DFT results

Formula, Case, Method, Remark, "Molecular E_ads, negative for exothermic adsorption [eV]"
amorphous HfO2 with 6.7 OH per 100 Å² of surface, "(cyclopentadienyl)trimethoxohafnium adsorbed on a full inhibitor layer of acetic acid (bound by AcOH + OH* → C2H3O2* + H2O; 6.7 per nm²), supercell area of 1.19 nm²", ωB97M-V//r²SCAN+rVV10, not checked against measurements; one patch of a glass that a learned potential made, -0.98